β-Si₃N₄ (P6₃/m), (11-20)-plane biaxial strain: -0.8% by GGA-PBEsol -> strain energy 1.962 meV/atom, mean in-plane stress (negative in compression) -3.833 GPa
Ru3Ir5 (Amm2), +1.2% biaxial strain in the (001) plane by GGA-PBEsol -> strain energy 8.623 meV/atom, mean in-plane stress (negative in compression) 8.411 GPa
rhombohedral YInAlGaO₆ (R3), (0001)-plane biaxial strain: +1% by r²SCAN -> strain energy 2.933 meV/atom, mean in-plane stress (negative in compression) 4.380 GPa
monoclinic SnGeO₄ (P2₁/c), (001)-plane biaxial strain: +1.6%, cell clamped out of plane by rigid-ion Morse (force field) -> strain energy 9.666 meV/atom, mean in-plane stress (negative in compression) 9.294 GPa
rhombohedral Cd₅Hg₃S₇Se (R3m), +1.5% [0001] uniaxial strain by Stillinger-Weber (force field) -> strain energy 1.679 meV/atom, uniaxial normal stress (compression negative) 1.427 GPa
Nb2CN (R-3m), +1.5% biaxial strain in the (10-10) plane, other dimensions held by PET-OMat-S (machine-learned potential) -> strain energy 10.19 meV/atom, mean in-plane stress (negative in compression) 9.118 GPa
IrNiGe2 (Pmn21), +2% biaxial strain in the (001) plane by PET-OMAD-S (machine-learned potential) -> strain energy 7.585 meV/atom, mean in-plane stress (negative in compression) 4.128 GPa
Mg6SnS4Te3 (Immm), +1% biaxial strain in the (001) plane, other dimensions held by PET-OMAD-S+D3(BJ) (machine-learned potential) -> strain energy 1.890 meV/atom, mean in-plane stress (negative in compression) 1.417 GPa
InGaSSe, 2D form, in-plane strain: -1.5%, biaxial by GGA-PBEsol -> strain energy 3.676 meV/atom, mean in-plane 2D stress (positive = tensile) -1.334 N/m
B1 YN, (001)-plane biaxial strain: -0.8% by SCAN -> strain energy 1.715 meV/atom, mean in-plane stress (negative in compression) -3.227 GPa
monoclinic SnGe₃Si₂N₈ (Pm), (001)-plane biaxial strain: -0.5% by GGA-PBE -> strain energy 0.740 meV/atom, mean in-plane stress (negative in compression) -1.428 GPa
CoFe (Cmmm), +4.5% uniaxial strain along [100] by PET-OMat-S (machine-learned potential) -> strain energy 8.331 meV/atom, uniaxial normal stress (compression negative) 5.115 GPa
Ba2ZrS4 (I4/mmm), +1% biaxial strain in the (001) plane by LDA -> strain energy 2.487 meV/atom, mean in-plane stress (negative in compression) 1.460 GPa
HfPtS2Se2 (Pm), +3% shear strain between [010] and [100] by LDA -> strain energy 0.794 meV/atom, shear component of the stress tensor 0.416 GPa
rhombohedral TiV₃O₆ (R3), (0001)-plane biaxial strain: -0.5% by r²SCAN (remark: doubtful: it includes the strain energy of another functional's geometry) -> strain energy 4.498 meV/atom
Ti2HfCN2 (I4mm), +2.4% biaxial strain in the (001) plane by PET-MAD-S 1.6 (machine-learned potential) -> strain energy 21.52 meV/atom, mean in-plane stress (negative in compression) 12.77 GPa